According to DFT-HSE06, Ni2GeO4 (Fd-3m, No. 227) has a theoretical band gap of 3.94 eV. At the r2SCAN+U+rVV10 level, the MnCrTeO6(0 0 1) surface (P21212, No. 18) shows a surface energy of 0.25 J/m2. At the r2SCAN+rVV10 level, Cu2Te3 (C2/m) shows a magnetic moment per atom of 0.00 μB/atom. According to RPBE, Na3SnSb3 (Cm, No. 8) (remark: +0.61 eV on another face) has an E_ad of H using RPBE of -0.13 eV. According to DFT-HSE06, Ga4GeSb2Te (I-42m, No. 121) has a formation energy of -0.25 eV per atom. According to the study of doping limits (r2SCAN, against HSE06's band edges), Ag2CdGeS4 (Pmn21, No. 31) has an n-type doping limit below the conduction band minimum of 0.36 eV and a VBM-referenced Fermi energy at the hole-doping limit of 0.21 eV. According to DFT (LDA), chalcopyrite MgSnAs2 has a mass per unit volume of 4.55 g/cc and an energy relative to competing phases of 34 meV atom⁻¹. According to DFT-r2SCAN, the WIr2(0 1 3) surface (Immm, No. 71) has a work function of 5.16 eV.